Calculated properties

At the r2SCAN meta-GGA level, rhombohedral LaO6SbSr2 (#148) shows an rms atomic displacement of strontium per Cartesian direction at 0 K of 0.044 Å, an rms atomic displacement of lanthanum per Cartesian direction at 0 K of 0.032 Å, an rms atomic displacement of antimony per Cartesian direction at 0 K of 0.029 Å and an rms atomic displacement of oxygen per Cartesian direction at 0 K of 0.064 Å.